Simulation summary

Within r2SCAN+rVV10, Ti(CO₃)₂ (titanium(IV) carbonate) [Pa-3, #205] is found to have a heat of formation of -2.01 eV atom⁻¹.

NdTiTe₃ [Pnma, #62] was studied in r2SCAN+rVV10, where its heat of formation equals -1.23 eV atom⁻¹.

ScTiMn₄ [R3m, #160] was studied in r2SCAN, where its heat of formation equals -0.09 eV atom⁻¹.

Within r2SCAN+rVV10, YPS₄ (yttrium thiophosphate) [P2₁/c, #14] is found to have a heat of formation of -1.15 eV atom⁻¹.

W₂CrCu₃ [P4mm, #99] was studied in r2SCAN, where its heat of formation equals 0.07 eV atom⁻¹.

Within r2SCAN, Mg3ScN3 [R-3m] is found to have a heat of formation of -1.19 eV atom⁻¹.

AgAsSe₃ [C2/m, #12] was studied in r2SCAN+rVV10, where its heat of formation equals -0.02 eV atom⁻¹.

Within r2SCAN, NbV₃Cr₄Al₄ [P-3m1, #164] is found to have a heat of formation of -0.19 eV atom⁻¹.

Within HSE06, BaLaMnF₇ [P2₁/c, #14] is found to have a heat of formation of -3.82 eV atom⁻¹.

Within r2SCAN, LiMnP [P4/nmm, #129] is found to have a heat of formation of -0.77 eV atom⁻¹.

Within r2SCAN, Zr₂Mo₂Si [C2/m, #12] is found to have a heat of formation of -0.38 eV atom⁻¹.

Within r2SCAN, Li6O2(O2) [P2/m] is found to have a heat of formation of -1.77 eV atom⁻¹.

Co3NiPt5 [Cmcm] was studied in r2SCAN, where its heat of formation equals -0.15 eV atom⁻¹.

Mn4Ni9Al3B2 [R-3m] was studied in r2SCAN, where its heat of formation equals -0.32 eV atom⁻¹.

Within r2SCAN, Cu₂₅Al₇ [Fm-3m, #225] is found to have a heat of formation of -0.15 eV atom⁻¹.

Within r2SCAN, InNbO3 [C2/m] is found to have a heat of formation of -2.30 eV atom⁻¹.